a single Mo adatom on Cu(100) with Mo in a quarter of its top layer was studied in DFT-PBEsol (remark: the added element's arrangement is assumed), where its exchange-reaction energy with a surface atom equals -0.923 eV.